At the DFT (r2SCAN) level, LaYPd4Ge2 (P-6m2) shows a compression modulus of 104 GPa. According to DFT (r2SCAN), YGe2 (Cmmm) has a compression modulus of 78 GPa.